Calculated properties

Within r²SCAN+rVV10//rev-vdW-DF2, an adlayer of tmeda on Co/Si-terminated CoSi(100) (1.56 nm² cell, tmeda: tetramethylethylenediamine) (remark: not checked against measurements; lies above a mixture of thinner and denser layers in rev-vdW-DF2; the slab's lower magnetic state isn't used) is found to have an adsorption energy per adsorbate averaged over the adlayer, 1.9 per square nanometre, negative if bound of -1.65 eV.
Ti(N(CH3)2)4 adsorbed on Si/Ti-terminated C54-TiSi2(131) (axes a < b < c) was studied in detailed balance with unit sticking on r²SCAN+rVV10//rev-vdW-DF2 (remark: the same calculation in rev-vdW-DF2 missed its lab check on binding energies; some starts fell apart, so it may be short-lived), where its log10(kd/s⁻¹) for desorption at 200 °C equals -7.5, its log10(kd/s⁻¹) for desorption at 300 °C equals -2.0 and its log10(kd/s⁻¹) for desorption at 400 °C equals 1.9.
Within r²SCAN+rVV10, OH adsorbed on bare bixbyite-structured In₂O₃(111) (coverage 0.56 per nm², intact) (remark: not checked against measurements) is found to have an adsorption energy, negative when adsorption is favourable of -1.84 eV.
Within r²SCAN ΔSCF on r²SCAN+rVV10 geometries, an F atom (bonded to C of the surface; accepting an H bond from O) of reacted F2 (split into F (on Si) and CH3F (with CH3 from the slab, with no bond to the surface)) on α-cristobalite SiO2(101) with 2.4 OSiMe3 and 2.4 OH per nm² (coverage 0.61 per nm²) (remark: not checked against measurements; one of several forms of this termination; other products may be lower) is found to have a F 1s BE shift (reference: F attached to F in F₂ vapor) of -5.07 eV, a F 1s BE shift due to initial-state effects (reference: F attached to one F in an isolated F₂ molecule) of -3.29 eV and a final-state part of ΔBE(F 1s) vs. F bonded to F in F₂(g) of -1.78 eV.
Within r²SCAN ΔSCF on r²SCAN+rVV10 geometries, an N atom (in C9H24HfN3; bonded to 2 C and Hf; one of 3 alike) of the adsorbed product of the step Si-H* + Hf(NEtMe)4 → Si-Hf(NEtMe)3* + HNEtMe on Si0.5Ge0.5(100)-(2×1), with one H on each dimer atom (coverage 0.82 per nm²) (remark: its lab check passed, but had no case like this; one random arrangement of the alloy; the product may have lower forms) is found to have a N 1s BE (vs. E_vac of the adsorbate-free surface, one-point calibration to experiment) of 402.70 eV.
Within r²SCAN, an O atom (bonded to 1 In and 2 Ga; 3.92 Å from the defect) at an O vacancy (charge +2; the missing O was bonded to 4 In; nearest metals In at 2.0 Å, In at 2.2 Å, In at 2.5 Å, Ga at 3.2 Å and In at 3.5 Å) in amorphous indium-gallium oxide (1:2 In:Ga) (remark: not checked against measurements; a learned potential made the glass; includes a lasting rearrangement of the glass; without the cell's charged background, about 0.2 eV higher per unit of positive charge; with the core hole its sign may differ) is found to have an initial-state O 1s core-level shift (CLS) from the mean O binding energy in the defect-free film of 0.40 eV and an initial-state ΔBE(O 1s) vs. the same atom without the defect of -0.09 eV.
Within r²SCAN+rVV10//rev-vdW-DF2, the reaction CHNH* → HCN* + H* on Si-terminated CoSi2(111) (remark: not checked against measurements) is found to have a reaction energy with each species adsorbed separately of 0.23 eV.
Within r²SCAN, F-43m GaAs containing 3.4×10²⁰ cm⁻³ of C_As defects (1.56% of As sites) (periodic array of neutral dopants, at the undoped r2SCAN lattice, no spin-orbit coupling) (remark: the same calculation in HSE06 missed its lab check) is found to have a computed doping-induced band gap change between the host-like band edges of -0.081 eV.
Tetrakis(dimethylamido)hafnium adsorbed on a full inhibitor layer of butanethiol (bound by BuSH → C4H9S* + ½ H2; 6.1 per nm²), less one molecule per cell, on Co(0001) (clean surface) (1.47 nm² cell, gas at 10 Pa) was studied in transition-state theory on r²SCAN+rVV10 (remark: not checked against measurements; with estimated vibrations), where its base-10 logarithm of the equilibrium fractional coverage of the intact adsorbate at 250 °C, without reactions equals -10.1.
Within r²SCAN+rVV10, one H atom on free-standing pristine graphene (where it lands) is found to have a vertical distance from the central plane of the sheet of 1.38 angstrom, a net atomic charge of H from Bader analysis of 0.06 e, a magnetic moment in the PAW sphere of H of 0.05 μB, a minimum H(guest)–C(sheet) distance of 1.12 angstrom, a displacement of the most displaced sheet atom of 0.54 angstrom and a total magnetization of 1 μ_B.
ZrO₂ with the monoclinic P21/c crystal structure (clamped to the polar phase's (011) plane at -3% biaxial strain, in its own lowest orientation) was studied in GGA-PBEsol (remark: not checked against measurements), where its pseudocubic lattice parameter, shortest axis equals 5.099 angstrom, its intermediate pseudocubic lattice constant equals 5.168 angstrom and its longest cell edge in the pseudocubic setting equals 5.392 angstrom.
gaseous AsEt2 was studied in PBE0-D3(BJ), where its distance from the central As to the ligand C atom equals 1.972 angstrom, its intrinsic atomic orbital (IAO) charge of the central As atom equals 0.30 e and its Q_Bader of the central As equals 0.54 e.